Simulation summary

According to r2SCAN+rVV10, monoclinic RhBi₄Te [C2/c] has a Drude plasma energy ħΩ_p of 2.78 eV, a root-mean-square Fermi velocity of 4.75 ×10⁵ m/s, a ρλ of 32.7 ×10⁻¹⁶ Ω m², a lowest plasma frequency ωp of 1.77 eV, a highest plasma frequency ωp in any direction of 3.24 eV and a figure of merit ρλ along the optimal transport axis of 25.1 ×10⁻¹⁶ Ω m².
At the r2SCAN meta-GGA level, monoclinic BiTiS₂ [P2/c] shows a Drude plasma energy ħΩ_p of 4.78 eV, a root-mean-square Fermi velocity of 5.89 ×10⁵ m/s, a ρλ of 14.2 ×10⁻¹⁶ Ω m², a lowest plasma frequency ωp of 3.96 eV, a highest plasma frequency ωp in any direction of 5.17 eV and a figure of merit ρλ along the optimal transport axis of 12.6 ×10⁻¹⁶ Ω m².
According to r2SCAN meta-GGA, tetragonal PdCuIn₄ [P4/mmm] has a Drude plasma energy ħΩ_p of 7.39 eV, a root-mean-square Fermi velocity of 11.6 ×10⁵ m/s, a ρλ of 10.8 ×10⁻¹⁶ Ω m², a lowest plasma frequency ωp of 6.88 eV, a highest plasma frequency ωp in any direction of 7.63 eV and a figure of merit ρλ along the optimal transport axis of 10.1 ×10⁻¹⁶ Ω m².
According to r2SCAN meta-GGA, orthorhombic HfMn₂SiC [Cmcm] has a Drude plasma energy ħΩ_p of 2.42 eV, a root-mean-square Fermi velocity of 2.34 ×10⁵ m/s, a ρλ of 21.9 ×10⁻¹⁶ Ω m², a lowest plasma frequency ωp of 1.95 eV, a highest plasma frequency ωp in any direction of 2.78 eV and a figure of merit ρλ along the optimal transport axis of 18.5 ×10⁻¹⁶ Ω m².
At the r2SCAN meta-GGA level, rhombohedral YScMg₂Pd₄ [R3̄m] shows a Drude plasma energy ħΩ_p of 5.92 eV, a root-mean-square Fermi velocity of 6.86 ×10⁵ m/s, a ρλ of 9.92 ×10⁻¹⁶ Ω m², a lowest plasma frequency ωp of 5.66 eV, a highest plasma frequency ωp in any direction of 6.05 eV and a figure of merit ρλ along the optimal transport axis of 9.52 ×10⁻¹⁶ Ω m².
According to r2SCAN meta-GGA, tetragonal HgIn₂F₂ [I4/mmm] has a Drude plasma energy ħΩ_p of 2.22 eV, a root-mean-square Fermi velocity of 7.36 ×10⁵ m/s, a ρλ of 75.5 ×10⁻¹⁶ Ω m², a lowest plasma frequency ωp of 1.68 eV, a highest plasma frequency ωp in any direction of 2.45 eV and a figure of merit ρλ along the optimal transport axis of 64.6 ×10⁻¹⁶ Ω m².
According to r2SCAN meta-GGA, tetragonal LaNi₂Cu₄ [I4/mmm] has a Drude plasma energy ħΩ_p of 4.09 eV, a root-mean-square Fermi velocity of 4.56 ×10⁵ m/s, a ρλ of 13.8 ×10⁻¹⁶ Ω m², a lowest plasma frequency ωp of 3.30 eV, a highest plasma frequency ωp in any direction of 4.44 eV and a figure of merit ρλ along the optimal transport axis of 11.8 ×10⁻¹⁶ Ω m².
At the r2SCAN meta-GGA level, orthorhombic MoNi₂Pd₅ [Pbam] shows a Drude plasma energy ħΩ_p of 3.28 eV, a root-mean-square Fermi velocity of 2.70 ×10⁵ m/s, a ρλ of 15.4 ×10⁻¹⁶ Ω m², a lowest plasma frequency ωp of 2.42 eV, a highest plasma frequency ωp in any direction of 3.99 eV and a figure of merit ρλ along the optimal transport axis of 11.8 ×10⁻¹⁶ Ω m².
According to r2SCAN meta-GGA, tetragonal Sc₂NbRh₅B₂ [P4/mbm] has a Drude plasma energy ħΩ_p of 3.83 eV, a root-mean-square Fermi velocity of 4.59 ×10⁵ m/s, a ρλ of 16.8 ×10⁻¹⁶ Ω m², a lowest plasma frequency ωp of 1.95 eV, a highest plasma frequency ωp in any direction of 6.03 eV and a figure of merit ρλ along the optimal transport axis of 7.24 ×10⁻¹⁶ Ω m².
According to r2SCAN meta-GGA, orthorhombic TaNi₅Pt₆ [Cmmm] has a Drude plasma energy ħΩ_p of 4.29 eV, a root-mean-square Fermi velocity of 3.52 ×10⁵ m/s, a ρλ of 11.2 ×10⁻¹⁶ Ω m², a lowest plasma frequency ωp of 4.03 eV, a highest plasma frequency ωp in any direction of 4.45 eV and a figure of merit ρλ along the optimal transport axis of 10.5 ×10⁻¹⁶ Ω m².
According to r2SCAN meta-GGA, tetragonal VPdPt₂ [I4/mmm] has a Drude plasma energy ħΩ_p of 4.61 eV, a root-mean-square Fermi velocity of 4.27 ×10⁵ m/s, a ρλ of 10.5 ×10⁻¹⁶ Ω m², a lowest plasma frequency ωp of 3.41 eV, a highest plasma frequency ωp in any direction of 5.10 eV and a figure of merit ρλ along the optimal transport axis of 8.49 ×10⁻¹⁶ Ω m².
At the r2SCAN meta-GGA level, Ti8Ga2C3N3 [P-3m1] shows a Drude plasma energy ħΩ_p of 2.31 eV, a root-mean-square Fermi velocity of 2.68 ×10⁵ m/s, a ρλ of 26.4 ×10⁻¹⁶ Ω m², a lowest plasma frequency ωp of 1.62 eV, a highest plasma frequency ωp in any direction of 2.58 eV and a figure of merit ρλ along the optimal transport axis of 21.2 ×10⁻¹⁶ Ω m².